First-principles data

We ran r2SCAN+rVV10 on t-HfO2:Gd (P42/nmc) with 12.5% Gd on the cation sublattice and 3.12% charge-compensating V_O on the O sublattice (in-plane lattice fixed to the polar phase's (001) plane at 0% biaxial strain, most stable orientation of this phase, one Hf28Gd4O62 special quasirandom structure) (remark: not checked against measurements; the tetragonal cell is distorted, and is tetragonal only on average) and found that its average high-frequency dielectric constant ε∞ is 4.61.

When t-ZrO2:Cr (P42/nmc) with 18.8% Cr on the cation sublattice and 4.69% charge-compensating V_O on the O sublattice (fully relaxed, single Zr26Cr6O61 SQS) is calculated with DFT (PBEsol) (remark: not checked against measurements; the tetragonal cell is distorted, and is tetragonal only on average), the average high-frequency dielectric constant ε∞ is 5.97.

We ran r2SCAN meta-GGA on tetragonal (P42/nmc) HfO2 with Si on 6.25% of the cation sites (clamped to the polar phase's (111) plane at 0% biaxial strain, in its own lowest orientation, one quasi-random Hf30Si2O64 cell) (remark: not checked against measurements; the tetragonal cell is distorted, and is tetragonal only on average) and found that its average high-frequency dielectric constant ε∞ is 4.60.

When N-substituted o-Hf0.5Zr0.5O2 (Pca2₁, polar) with N on 6.25% of anion sites and compensating vacancies on 3.12% of O sites (fully relaxed, single Hf16Zr16O58N4 SQS) is calculated with r2SCAN+rVV10 (remark: not checked against measurements), the average high-frequency dielectric constant ε∞ is 5.09.

When t-ZrO2:Ba (P42/nmc) with 3.12% Ba on the cation sublattice and 1.56% charge-compensating V_O on the O sublattice (in-plane lattice fixed to the polar phase's (001) plane at 0% biaxial strain, most stable orientation of this phase, one Zr31BaO63 special quasirandom structure) is calculated with r2SCAN+rVV10 (remark: not checked against measurements), the average high-frequency dielectric constant ε∞ is 5.03.

When HfO2, tetragonal, S.G. P42/nmc, 9.38% of cation sites occupied by Ce (fully relaxed, single Hf29Ce3O64 SQS) is calculated with r2SCAN+rVV10 (remark: not checked against measurements), the average high-frequency dielectric constant ε∞ is 5.00.

We ran DFT-LDA on Hf0.5Zr0.5O2, tetragonal, S.G. P42/nmc, 25% of cation sites occupied by Ce (fully relaxed, single Hf12Zr12Ce8O64 SQS) (remark: not checked against measurements) and found that its average high-frequency dielectric constant ε∞ is 6.07.

We ran DFT-LDA on t-Hf0.5Zr0.5O2:Ni (P42/nmc) with 9.38% Ni on the cation sublattice and 4.69% charge-compensating V_O on the O sublattice (fully relaxed, single Zr15Hf14Ni3O61 SQS) (remark: not checked against measurements; the tetragonal cell is distorted, and is tetragonal only on average) and found that its average high-frequency dielectric constant ε∞ is 5.52.

When polar orthorhombic (Pca21) HfO2 with Yb on 6.25% of the cation sites and compensating vacancies on 1.56% of the O sites (stress-free, one quasi-random Hf30Yb2O63 cell) is calculated with r2SCAN+rVV10 (remark: not checked against measurements), the average high-frequency dielectric constant ε∞ is 4.67.

We ran r2SCAN meta-GGA on tetragonal Hf0.5Zr0.5O2:Y,P (P42/nmc, 9.38% Y and 9.38% P relative to all cations) (fully relaxed, single Hf13Zr13Y3P3O64 SQS) (remark: not checked against measurements; the tetragonal cell is distorted, and is tetragonal only on average) and found that its average high-frequency dielectric constant ε∞ is 4.58.

We ran DFT (PBEsol) on t-ZrO2:Gd (P42/nmc) with 12.5% Gd on the cation sublattice and 3.12% charge-compensating V_O on the O sublattice (in-plane lattice fixed to the polar phase's (111) plane at -2% biaxial strain, most stable orientation of this phase, one Zr28Gd4O62 special quasirandom structure) (remark: not checked against measurements; the tetragonal cell is distorted, and is tetragonal only on average) and found that its average high-frequency dielectric constant ε∞ is 5.42.

When the polar Pca2₁ phase of ZrO2 with 3.12 cat.% Zn and 3.12 cat.% W (fully relaxed, single Zr30ZnWO64 SQS) is calculated with r2SCAN meta-GGA (remark: not checked against measurements), the average high-frequency dielectric constant ε∞ is 5.08.